Simulation summary

| Compound | Space group | Case | Theory | Remark | Maximum spin magnetic moment on a single atom [Bohr magnetons] |
|---|---|---|---|---|---|
| NaBaGaF$_{6}$ | P312, no. 149 | neutral hydrogen in an interstitial position (H$_{i}$), 27-atom host supercell | LDA | doubtful: differences from other cells or methods may come from unequal k-meshes, smearings or other settings | 0.238 |
| CaGa4O7 | C2/c | Ru substituting for Ga (site 2 of 2), 1 in 16 | LDA | doubtful: differences from other cells or methods may come from unequal k-meshes, smearings or other settings | 0.694 |
| Sr$_{4}$FeSbO$_{8}$ | Cmmm, no. 65 | - | r2SCAN+rVV10 | not the ground state | 4.032 |
| BaNi$_{2}$P$_{2}$O$_{8}$ | R-3, no. 148 | tin on the phosphorus site (Sn$_{P}$), 1-in-8 replacement | PBEsol | not the ground state | 1.570 |